Simulation summary

r²SCAN run on orthorhombic Ta2Rh3Pt3 (Pmmm, #47) (remark: metallic, and in good metals electrons carry most of the heat) finished: Pugh's ratio B/G = 2.05, longitudinal speed of sound = 5.23 km s⁻¹, S-wave velocity VS = 2.84 km s⁻¹, mean acoustic wave velocity = 3.17 km s⁻¹, θ_Debye = 383 K, κ_min = 1.0 W/m-K
r²SCAN run on rhombohedral GaAl2Ge (R3m, #160) finished: formation enthalpy = 0.11 eV per atom
HSE06 run on monoclinic YAuSe2 (Pc, #7) finished: calculated smallest direct gap = 1.48 eV, calculated Eg (with SOC) = 1.03 eV, calculated minimum direct band gap with spin-orbit coupling = 1.39 eV
r²SCAN run on rhombohedral LaCo3 (R-3m, #166) finished: plasma energy = 3.13 eV, RMS Fermi velocity = 2.87 ×10⁵ m/s, ρ0 × λ = 16.2 ×10⁻¹⁶ Ω m², lowest plasma frequency ωp = 1.84 eV, plasma frequency along the direction where it is highest = 3.61 eV, figure of merit ρλ along the optimal transport axis = 12.4 ×10⁻¹⁶ Ω m²
r²SCAN run on orthorhombic Zr3Cu8 (Pnma, #62) finished: distance between nearest copper atoms = 2.38 Å, dNN(Zr–Cu) = 2.66 Å
r²SCAN run on monoclinic KNiTiS3 (P21/m, #11) finished: calculated smallest direct gap = 0.38 eV
r²SCAN run on monoclinic SrMg3Si2 (C2/m, #12) finished: K0 = 51 GPa
r²SCAN run on LaYAgAu (Amm2) finished: plasma energy = 3.35 eV, RMS Fermi velocity = 3.99 ×10⁵ m/s, ρ0 × λ = 18.4 ×10⁻¹⁶ Ω m², lowest plasma frequency ωp = 3.18 eV, plasma frequency along the direction where it is highest = 3.55 eV, figure of merit ρλ along the optimal transport axis = 16.4 ×10⁻¹⁶ Ω m²
r²SCAN run on K2NaAgF4 (P2/m) finished: electron DOS mass mde = 0.61 m₀, effective density of states at the conduction band edge at 300 K = 1.2e+19 cm⁻³, energy separation to the next conduction band = 3.77 eV, hole effective mass mp* = 15 m₀, hole DOS mass mdh = 17 m₀, Nv at 300 K = 1.7e+21 cm⁻³
r²SCAN run on hexagonal Ru7B3 (P63mc, #186) finished: G = 116 GPa, modulus of elasticity in tension = 310 GPa, Poisson coefficient = 0.34, theoretical density = 10.8 g cm⁻³, incompressibility K = 313 GPa, universal anisotropy index A^U = 0.07; vs expt.: density 10.789 g/cm³ (X-ray)
r²SCAN run on hexagonal SrCo2Zn3 (P6/mmm, #191) finished: mean net atomic charge of Sr from Bader analysis = 1.33 e, mean net atomic charge of Co from Bader analysis = -0.29 e, mean net atomic charge of Zn from Bader analysis = -0.25 e
r²SCAN run on Ba2HfTiN4 (P4mm) finished: K0 = 111 GPa
r²SCAN run on triclinic RuP3O9 (P-1, #2) finished: me* (⊥ bc) = 25 m₀
HSE06 run on orthorhombic Sr2HoCu2GaO7 (Ima2, #46) (remark: 4f levels left out) finished: calculated electronic band gap = 2.80 eV
r²SCAN run on tetragonal ScZr2Zn5 (I4/mmm, #139) finished: cell volume per atom = 17.0 A^3/atom
r2SCAN+rVV10 run on orthorhombic LaSc4Te6 (Cmcm, #63) finished: ρ × λ (worst axis) = 199 ×10⁻¹⁶ Ω m²